* CHNH2* → CHNH* + H* on Co/Si-terminated CoSi(100): harmonic transition-state theory on RPBE//rev-vdW-DF2 log10 k_f(200 °C) in s⁻¹ 2.8, log10 k_f(300 °C) in s⁻¹ 4.6, log10 k_f(400 °C) in s⁻¹ 5.9, log10 of the reverse reaction rate per site in s⁻¹ at unit coverages and 300 °C 4.8
* reaction cyclo[C(C(C)2)CHCHC(CH2)CHCH]* → cyclo[C(CC)CHCHC(CH2)CHCH]* + C* on Ru(0001): harmonic transition-state theory on optB88-vdW//rev-vdW-DF2 (remark: the same calculation in rev-vdW-DF2 missed its lab check on barriers) log10 k_f(200 °C) in s⁻¹ 3.0, log10 k_f(300 °C) in s⁻¹ 4.8, log10 k_f(400 °C) in s⁻¹ 6.1, log10 of the reverse reaction rate per site in s⁻¹ at unit coverages and 300 °C 3.7
* reaction Mo(CH3C(CH2)(CH3)N)((CH3)3CN)(N(CH3)2)2* → Mo((CH3)3CN)(N(CH3)2)2* + CH3C(CH2)(CH3)N* on Mo(321): harmonic transition-state theory on r2SCAN+rVV10//rev-vdW-DF2 (remark: the same calculation in rev-vdW-DF2 missed its lab check on barriers) log10 k_f(200 °C) in s⁻¹ 3.1, log10 k_f(300 °C) in s⁻¹ 4.8, log10 k_f(400 °C) in s⁻¹ 6.0, log10 of the reverse reaction rate per site in s⁻¹ at unit coverages and 300 °C -11.4
* the reaction Ta(NH2)Cl5* → Ta(HCl)(NH)Cl4* on N-terminated ε-TaN(10-11): harmonic transition-state theory on rev-vdW-DF2 (remark: this method missed its lab check on barriers; the barrier may be too low, as DFT didn't follow the whole path) log10 k_f(200 °C) in s⁻¹ -4.1, log10 k_f(300 °C) in s⁻¹ -0.9, log10 k_f(400 °C) in s⁻¹ 1.3, base-10 logarithm of the reverse reaction rate constant in s⁻¹ at 300 °C 1.5
* reaction Ir(CH2CHCH2)(CO)3* + O* → Ir(CH2CHCH2)(CO)2* + CO2* on the Ir(111) surface: harmonic transition-state theory on RPBE//rev-vdW-DF2 (remark: a bond is so stretched that an adsorbate may be little more than its pieces; a ligand is bound by another atom than usual; a lower path, on which other bonds change too, may exist; only an estimate, as no saddle converged; further bonds break past the saddle) log10(k_f/s⁻¹) at 200 °C, per site at unit coverages 0.9, log10(k_f/s⁻¹) at 300 °C, per site at unit coverages 3.0, log10(k_f/s⁻¹) at 400 °C, per site at unit coverages 4.4
* BCl* + * → B* + Cl* on Rh(211), with * a surface site: harmonic transition-state theory on optB88-vdW//rev-vdW-DF2 (remark: the same calculation in rev-vdW-DF2 missed its lab check on barriers) log10 k_f(200 °C) in s⁻¹ 9.1, log10 k_f(300 °C) in s⁻¹ 9.7, log10 k_f(400 °C) in s⁻¹ 10.1, log10 of the reverse reaction rate per site in s⁻¹ at unit coverages and 300 °C 5.2
* surface decomposition of COH* to CO* + H* on the Al termination of θ-CuAl2(001): harmonic transition-state theory on optB88-vdW//rev-vdW-DF2 (remark: the same calculation in rev-vdW-DF2 missed its lab check on barriers) log10 k_f(200 °C) in s⁻¹ 3.9, log10 k_f(300 °C) in s⁻¹ 5.4, log10 k_f(400 °C) in s⁻¹ 6.4, log10 of the reverse reaction rate per site in s⁻¹ at unit coverages and 300 °C 2.1
* surface reaction TiI2* → TiI* + I* on the Al-terminated γ-TiAl(110) surface: harmonic transition-state theory on r2SCAN+rVV10//rev-vdW-DF2 (remark: the same calculation in rev-vdW-DF2 missed its lab check on barriers; the energy of spin polarization is rev-vdW-DF2's; the slab's lower magnetic state isn't used) log10 k_f(200 °C) in s⁻¹ 3.5, log10 k_f(300 °C) in s⁻¹ 5.0, log10 k_f(400 °C) in s⁻¹ 6.1, log10 of the reverse reaction rate per site in s⁻¹ at unit coverages and 300 °C 11.4
* Pt(CH2)(CH3)(CO)2* decomposition to Pt(CH3)(CO)2* + CH2* on an Si-terminated PtSi(011) slab with axes labelled so that b < a < c: harmonic transition-state theory on optB88-vdW//rev-vdW-DF2 (remark: the same calculation in rev-vdW-DF2 missed its lab check on barriers) log10 k_f(200 °C) in s⁻¹ 7.1, log10 k_f(300 °C) in s⁻¹ 8.2, log10 k_f(400 °C) in s⁻¹ 9.0, log10 of the reverse reaction rate per site in s⁻¹ at unit coverages and 300 °C 10.8
* the reaction H2O* + Cl* → HCl* + OH* on Mo/N-terminated β-Mo2N(001): harmonic transition-state theory on RPBE//rev-vdW-DF2 (remark: a lower minimum lies just before the saddle) log10(k_f/s⁻¹) at 200 °C, per site at unit coverages 0.3, log10(k_f/s⁻¹) at 300 °C, per site at unit coverages 2.7, log10(k_f/s⁻¹) at 400 °C, per site at unit coverages 4.3
* SiCl2OCH(CH3)2* dissociation into SiClOCH(CH3)2* and Cl* on the Si-terminated C49-TiSi2(021) surface (a < c < b): harmonic transition-state theory on r2SCAN+rVV10//rev-vdW-DF2 (remark: the same calculation in rev-vdW-DF2 missed its lab check on barriers; the barrier may be too low, as DFT didn't follow the whole path) log10 k_f(200 °C) in s⁻¹ 8.1, log10 k_f(300 °C) in s⁻¹ 8.9, log10 k_f(400 °C) in s⁻¹ 9.5, log10 of the reverse reaction rate per site in s⁻¹ at unit coverages and 300 °C 4.1
* SiFCH3* → CH3* + SiF* on the Si-terminated (10-11) surface of hexagonal MoSi2: harmonic transition-state theory on rev-vdW-DF2 (remark: this method missed its lab check on barriers) log10 k_f(200 °C) in s⁻¹ 0.8, log10 k_f(300 °C) in s⁻¹ 2.8, log10 k_f(400 °C) in s⁻¹ 4.2, log10 of the reverse reaction rate per site in s⁻¹ at unit coverages and 300 °C 1.8